Calculated properties

| Crystal | System | Theory | Remark | Result |
|---|---|---|---|---|
| 2H-AlN | Pt atom occupying an Al lattice site (Pt_Al), charge -1, spin 1, about Cs symmetry, nucleus: Al with 4 N at 1.89 to 1.90 Å, 4.95 Å from the atom with the most spin | PBEsol on HSE06 geometries | the isotropic part lacks core polarization | isotropic ²⁷Al hyperfine coupling a 9.93 MHz; axial ²⁷Al hyperfine coupling b (A∥ = a + 2b) 0.98 MHz |
| bimolecular gas-phase insertion step GeH2 + TiBr4 → Ti(GeH2Br)Br3 | - | PBE0-D3(BJ)//ωB97X-D3(BJ) | the same calculation in ωB97M-V missed its lab check on activation energies | activation enthalpy at 298 K (from separated reactants, singlet path) -34.4 kJ/mol |